compound, symmetry, system, theory, remark, maximum zone-center phonon frequency (no LO-TO splitting) [1/cm]
Sn2As2Te5, P-3m1, "+2% biaxial strain in the (0001) plane, other dimensions held", LDA, without LO-TO splitting, 173
Hf2TiN, "Immm, No. 71", -, PBEsol, without LO-TO splitting, 644
Hg2Zn3S2Te3, R3m, +3% shear strain between [1-100] and [11-20], Stillinger-Weber (force field), without LO-TO splitting, 402
InGa3P2Sb2, "P3m1, No. 156", +3% biaxial strain in the (0001) plane, PET-OMat-S (machine-learned potential), without LO-TO splitting, 320
Sr2TaNO3, "Cmcm, No. 63", -1.2% biaxial strain in the (010) plane, r2SCAN, without LO-TO splitting, 1005
In3GaTe2Se2, "R3m, No. 160", +0.75% shear strain between [1-100] and [11-20], rVV10, without LO-TO splitting, 223
PbGe2Si7, "R3m, No. 160", -, PBEsol, without LO-TO splitting, 476
Co2NiAl3, C2/m, -, PBEsol, without LO-TO splitting, 409